First-principles data

An O atom (bonded to 1 In and 2 Zn; 2.68 Å from the defect) at interstitial H (charge +1; as a hydroxyl; nearest metals Zn at 2.4 Å, Zn at 2.4 Å, Zn at 2.4 Å, Ga at 2.4 Å and In at 2.7 Å) in low-density a-InGaZnO4 (ρ = 5.53 g/cm³) was studied in LAK on r2SCAN geometries (remark: such values missed their lab check; a learned potential made the glass), where its ¹⁷O quadrupole coupling C_Q (eQV_zz/h) equals 5.30 MHz.